With RPBE on r²SCAN geometries, we obtain for Ca migration by the vacancy mechanism in TiSi2 [Fddd] (on Si's site, paired with a vacancy of Si, axes a < b < c, rich limits set by the pure elements or spontaneous vacancies, ignoring other compounds) (remark: the same calculation in r2SCAN missed its lab check; diffusion in real samples may be far faster) a Q with thermal equilibrium vacancies (Ti-rich limit) of 1.91 eV and a Q with thermal equilibrium vacancies (Si-rich limit) of 2.68 eV.